According to GGA-PBEsol, the (103) surface of MgGeAs2 (space group I-42d) has a surface energy of 0.69 J/m^2.